Simulation summary

Compound	Space group	Functional	Remark	Magnetic moment [μB per atom]
Y4AgGa3	Imma, No. 74	DFT (r2SCAN)	the magnetic order is undecided	0.10
Co8B	Fm-3m, No. 225	DFT (r2SCAN)	-	1.44
TiPt3Sb5	P1	r2SCAN+rVV10	-	0.00
W4Si3	P4mm	DFT (r2SCAN)	-	0.00
Ca5Fe6O14	Cm, No. 8	DFT (r2SCAN)	-	0.00
Mn3AlAs3	P42/mnm, No. 136	r2SCAN+rVV10	-	0.00
MgRu	P1	DFT (r2SCAN)	the magnetic order is undecided	0.00
Sr2MnRuO6	P2/c, No. 13	hybrid DFT (HSE06)	the magnetic order is undecided	0.10
In2SbAs	P3m1, No. 156	r2SCAN+rVV10	-	0.00
Co3Ni3C	P-3m1	DFT-PBEsol	the magnetic order is undecided	0.00
Li3GaBi2	Ibam, No. 72	r2SCAN+rVV10	-	0.00
MgSi2O5	Pmmn, No. 59	hybrid DFT (HSE06)	-	0.00